First-principles data

When Cs8 Po1 (I4/m, tetragonal) is calculated with r²SCAN, the formation energy per atom is -0.34 eV per atom.

When O12 Sc6 Te1 (R-3, rhombohedral) is calculated with r²SCAN, the volume is 14.7 Å³/atom.